Computed values

Task: estimate the HSE06 result for TlZrS2Cl (P21/m).
Answer: mean distance from Zr to its 6 nearest neighbours 2.552 Å

Task: estimate the PBEsol result for Co2NiSi3P6 (C2) (P = 4 GPa).
Answer: lowest optical phonon at the zone centre (negative if imaginary) 41.53 cm⁻¹